vdW-DF3-opt2 run on CaAuZn3 [I4mm] finished: electronic density of states near the Fermi level (within about 0.2 eV) = 0.464 states/eV per atom
vdW-DF-cx run on Sn4SiGe3 [Pmm2] finished: electronic density of states near the Fermi level (within about 0.2 eV) = 0.099 states/eV per atom
TM run on SbP [C2/m] finished: electronic density of states near the Fermi level (within about 0.2 eV) = 0.216 states/eV per atom, ⟨vF⟩ = 10.10 10⁵ m/s
PBEsol+SOC run on Pd5Cu [P4/mmm] finished: electronic density of states near the Fermi level (within about 0.2 eV) = 1.733 states/eV per atom
HSE12s run on Hf2In2C [R-3m] finished: electronic density of states near the Fermi level (within about 0.2 eV) = 0.298 states/eV per atom
DFT (PBEsol) run on Ru2Co2Ni3 [Cmmm] finished: electronic density of states near the Fermi level (within about 0.2 eV) = 1.393 states/eV per atom, spin polarisation of the electronic states near the Fermi level = -31.43 %, largest local spin magnetic moment μ_spin = 1.702 μ_B
optB88-vdW run on Pd7Ge [Fm-3m] finished: electronic density of states near the Fermi level (within about 0.2 eV) = 1.304 states/eV per atom
r²SCAN-L run on PdGeSe4 [P2/m], (100) plane strained biaxially by +3% finished: electronic density of states near the Fermi level (within about 0.2 eV) = 0.218 states/eV per atom
r²SCAN+rVV10 run on K2CrSe2 [Ibam] (remark: not the ground state) finished: electronic density of states near the Fermi level (within about 0.2 eV) = 0.371 states/eV per atom, spin polarisation of the electronic states near the Fermi level = 100 %, largest local spin magnetic moment μ_spin = 3.653 μ_B
MS-B86bl run on ScTe2 [Immm], +0.5% uniaxial deformation along [010] finished: electronic density of states near the Fermi level (within about 0.2 eV) = 0.313 states/eV per atom
DFT-LDA run on Mg6CuGa [Amm2], +0.75% shear strain between [100] and [010] (remark: doubtful: the k-mesh, or the interpolation on it, may be too coarse) finished: electronic density of states near the Fermi level (within about 0.2 eV) = 0.286 states/eV per atom
DFT-LDA run on La4SbP2S [P2/m] finished: electronic density of states near the Fermi level (within about 0.2 eV) = 0.281 states/eV per atom
r2SCAN meta-GGA run on Ta2Co3Ir [R-3m] finished: electronic density of states near the Fermi level (within about 0.2 eV) = 0.916 states/eV per atom, spin polarisation of the electronic states near the Fermi level = -16.85 %, largest local spin magnetic moment μ_spin = 1.595 μ_B
WC run on Ta4FeCu3 [Pmmm] finished: electronic density of states near the Fermi level (within about 0.2 eV) = 0.688 states/eV per atom, spin polarisation of the electronic states near the Fermi level = 32.07 %, largest local spin magnetic moment μ_spin = 1.202 μ_B
rev-vdW-DF2 run on PtNb2Se6 [C2/m], at 2 gigapascals finished: electronic density of states near the Fermi level (within about 0.2 eV) = 0.214 states/eV per atom
TASK run on Zr5Au4Co [P4/mmm], on the lattice of Zr5Rh4Co finished: electronic density of states near the Fermi level (within about 0.2 eV) = 0.902 states/eV per atom
r2SCAN meta-GGA run on Sr4Cd5La [P4/mmm] finished: electronic density of states near the Fermi level (within about 0.2 eV) = 0.770 states/eV per atom
DFT (PBEsol) run on FeCuGa2 [P4/mmm], +2.4% uniaxial strain along [001], other dimensions held finished: electronic density of states near the Fermi level (within about 0.2 eV) = 0.585 states/eV per atom, ⟨vF⟩ = 3.891 10⁵ m/s, spin polarisation of the electronic states near the Fermi level = -42.32 %, largest local spin magnetic moment μ_spin = 1.681 μ_B, MCA energy (positive for easy-axis anisotropy) = 0.063 meV/atom, volumetric magnetocrystalline anisotropy Kmc (positive for easy axis, negative for easy plane) = 0.788 MJ/m³
PBEsol+SOC run on Pt8AgAu [P2/m] finished: electronic density of states near the Fermi level (within about 0.2 eV) = 1.248 states/eV per atom
r²SCAN-L run on MnIn2AlO6 [R3] finished: electronic density of states near the Fermi level (within about 0.2 eV) = 0.399 states/eV per atom, spin polarisation of the electronic states near the Fermi level = 100 %, largest local spin magnetic moment μ_spin = 3.689 μ_B
DFT (PBEsol) run on AlTa3C4 [C2/m], lattice fixed to that of ZrTa3C4 finished: electronic density of states near the Fermi level (within about 0.2 eV) = 0.262 states/eV per atom
r²SCAN+rVV10 run on CoGaAl2 [Cmcm], (010) plane strained biaxially by -1% finished: electronic density of states near the Fermi level (within about 0.2 eV) = 0.344 states/eV per atom, ΔE vs. the undeformed cell = 1.713 meV/atom, average of the two in-plane principal stresses (tension taken as positive) = -2.103 GPa
DFT-LDA run on Au2CuSn [P4/mmm] finished: electronic density of states near the Fermi level (within about 0.2 eV) = 0.308 states/eV per atom, ⟨vF⟩ = 10.23 10⁵ m/s
BEEF-vdW run on Sr2AuZn [P2_1/m] finished: electronic density of states near the Fermi level (within about 0.2 eV) = 0.682 states/eV per atom